First-principles data

compound	symmetry	theory	remark	density [g/cm³]
TeSe2O6	P21/c	r2SCAN	-	4.28
C16H20CoO10	P-1	r2SCAN+rVV10	-	1.81
YMn2Si3	Cmcm	r2SCAN	-	5.18
Mg2InGa9	P4/mmm	r2SCAN	elastically unstable	5.88
SrCaMnNbO6	I-4m2	r2SCAN+U	-	5.00
BaPd2AuP	P4/nmm	r2SCAN	elastically unstable	9.29
Ag3Mg2RuO6	C2/m	r2SCAN	elastically unstable	6.74
Ba4LaTiNb3O15	P3m1	r2SCAN	-	6.25
ZrAu2	I4/mmm	r2SCAN	elastically unstable	14.3
MnSn2TaO8	Cmmm	r2SCAN+U	-	7.19
Ba3Zn2(BO3)3F	Pnma	r2SCAN	-	4.86
Ag3In(PO4)2	C2/m	r2SCAN	-	5.90